DFT results

Compound & Case & Method & Remark & Hirshfeld moment of Co [μB] & Net spin moment [μB] \\
\hline
one Co atom on free-standing monolayer 1T-HfSe2 with one Se vacancy in the upper face & where it lands from above & r2SCAN+rVV10 & the spin state depends on the k-mesh & 2.00 & 1 \\
one Co atom on free-standing monolayer 1T-HfS2 with one S vacancy in the upper face & where it lands from above & r2SCAN+rVV10 & the spin state depends on the k-mesh & 1.98 & 1 \\